DFT results

KZnScSe3 [P21/m] was studied in DFT-HSE06, where its computed bandgap energy equals 2.6 eV.
Experimentally, PbS (Fm-3m) has a band gap of 0.41 eV (bulk). galena (PbS) [Fm-3m] was studied in G0W0 with spin-orbit coupling, where its computed bandgap energy equals 0.5 eV.
Within r²SCAN+rVV10, Ca2Cu2I [P-6m2] is found to have a computed bandgap energy of 0.0 eV.
Within DFT-HSE06, CdZnTe2 [R3m] is found to have a computed bandgap energy of 1.7 eV.
Within GW (G0W0@r²SCAN), Li2Cd3SiAs4 [I-42m] (start: r²SCAN) is found to have a computed bandgap energy of 0.7 eV.
Within DFT-HSE06, YBi2O3Cl3 [Pmmn] is found to have a computed bandgap energy of 4.2 eV.
Within GW (G0W0@r²SCAN), BaSnTeS [P4mm] (start: r²SCAN) is found to have a computed bandgap energy of 0.9 eV.
Within DFT-r2SCAN, Na2AlGe [P4/nmm] is found to have a computed bandgap energy of 0.0 eV.
ZrSnO4 [Pnc2] was studied in DFT-HSE06, where its computed bandgap energy equals 4.8 eV.
Lu2SnO2 [I4/mmm] was studied in r²SCAN+rVV10, where its computed bandgap energy equals 0.0 eV.
PtPS [P21/c] was studied in DFT-HSE06, where its computed bandgap energy equals 1.5 eV.
Within DFT-HSE06, KAgSe [P4/nmm] is found to have a computed bandgap energy of 1.4 eV.